Calculated properties

Compound	Symmetry	Method	Computed band gap [eV]
CsLaSTe	R3m	WC	1.53
MgIrZn	I4mm	hybrid DFT (HSE06)	0.00